DFT results

Formula  Case  Theory  Remark  Molecular adsorption energy, E(surface + molecule) − E(surface) − E(molecule) [eV]
Si-H-terminated α-cristobalite SiO₂(101) (4.9 groups/nm²)  aniline adsorbed, supercell area of 1.63 nm²  HSE06-D3(BJ)//r2SCAN+rVV10  not checked against measurements  -0.55
β-Si₃N₄(0001) with surface group densities of 6.0 nm⁻² (OH) and 6.0 nm⁻² (NH)  tetrakis(dimethylamido)hafnium adsorbed, supercell area of 1.50 nm²  ωB97M-V//r2SCAN+rVV10  not checked against measurements; the slab has a lower form  -1.05